Compound  Space group  Case  experiment  Method  Remark  Result
TiIrZnGa  F-43m  -  -  MACE-MPA-0 (machine-learned potential)  -  lowest optical phonon at the zone centre (negative if imaginary) 104.2 cm⁻¹
AgNi2AsO6  R3  substitutional Pb impurity at the Ag site (Pb_Ag), on 1 of 4 sublattice sites  -  r²SCAN  -  lattice constant a 5.049 Å; mean distance from the doped site to its 6 nearest neighbours 2.218 Å; change in volume per atom 1.508 %
Sc3SiTe2  C2/m  -  -  PET-OMat-S (machine-learned potential)  -  shear modulus (Hill average) 37.76 GPa; Young's modulus (Hill average) 94.88 GPa; Poisson's ratio (Hill average) 0.256; longitudinal speed of sound in a polycrystal 4.889 km/s; transverse speed of sound in a polycrystal 2.799 km/s; elastic Debye temperature 320.9 K
SrSiAs2O8  C2/m  (100) surface, 3.9 Å film  -  HSEsol  -  electron affinity 5.5 eV
RuPt  P4/nmm  neutral Pt vacancy, 36-atom cell  -  HSE  -  density of states within about 0.4 eV of the Fermi level 0.727 states/eV per atom
La2Au4ZnGa3  P-4m2  substitutional Li impurity at the Ga site (Li_Ga) (5-fold site), on 1 of 12 sublattice sites  -  PET-OMat-S (machine-learned potential)  -  substitution energy 0.4 eV
gadolinium orthoniobate  C2/c  substitutional Cu impurity at the Nb site (Cu_Nb), on 1 of 4 sublattice sites  -  GGA-PBEsol  -  net spin moment of the cell 26 μB; largest spin moment on one atom 6.846 μB
PdAuIn2  P-3m1  (10-10) slab, t_film = 7.3 Å  -  HSE  doubtful: it includes the strain energy of another functional's geometry  surface energy 0.7 J/m2
SrCuGaN  P4/nmm  (100) slab, t_film = 3.7 Å  -  rev-vdW-DF2  -  work function 2.5 eV
Hf6PdCu  C2/m  substitutional Cd impurity at the Cu site (Cd_Cu), on 1 of 4 sublattice sites  -  r²SCAN  -  lattice constant a 6.325 Å; lattice constant b 6.323 Å; lattice constant c 8.606 Å; mean distance from the doped site to its 12 nearest neighbours 3.012 Å; change in volume per atom 1.321 %
Sc6As2Te3Se  P-1  substitutional Cl impurity at the Te site (Cl_Te) (site 1 of 2), on 1 of 9 sublattice sites  -  PET-OMAD-S (machine-learned potential)  -  substitution energy -0.1 eV
HNiOF  R3m  neutral vacancy on the O sublattice (V_O), simulation box of 28 atoms  -  MGGAC  -  net spin moment of the cell 14 μB; largest spin moment on one atom 1.753 μB
magnesium selenide  Cm  -  MgSe (zincblende, F-43m): band gap 4.0 eV  r2SCAN+rVV10  -  theoretical band gap 3.3 eV
LaHfNbN3  P21/m  neutral vacancy on the Nb sublattice (V_Nb), 24-atom supercell, referenced to the pure elements  -  GGA-PBEsol  -  defect formation energy 3.5 eV
LaCuIn3  I4mm  (100) slab, t_film = 9.0 Å  -  WC  -  work function 3.7 eV
Sr4SbBr5  C2/m  (100) surface, 9.2 Å film  -  PET-OMat-S (machine-learned potential)  -  surface energy 0.1 J/m2